formula	case	theory	remark	result
slab model of the tetragonal Hf0.5Zr0.5O2 (100) surface (P42/nmc, free-standing, 8 cation layers)	indices in the a, b, c = 3.6, 3.6, 5.2 Å setting, Hf/Zr alternating plane by plane, after adsorption of 3 HF per side per 37 Å² cell	r2SCAN on r2SCAN+rVV10 geometries	not checked against measurements; it may have no barrier to the lower form; only metastable	specific surface energy (mean of both faces, relative to the crystal and free HF at 0 K) -0.92 J m-2; energy measured from the monoclinic (P21/c) bulk and a reservoir of free HF at 0 K -152.6 meV per cation
a free-standing (010) film of 6 cation layers cut from antipolar orthorhombic (Pbca) HfO2	indexed on a 10.0 × 5.2 × 5.0 Å cell, with 2 HF taken up on each face per 50 Å² cell	LDA on r2SCAN+rVV10 geometries	not checked against measurements	specific surface energy (mean of both faces, relative to the crystal and free HF at 0 K) 0.15 J m-2; energy measured from the monoclinic (P21/c) bulk and a reservoir of free HF at 0 K 69.2 meV per cation; parent bulk phase energy with the monoclinic (P21/c) bulk set to zero 28.9 meV per cation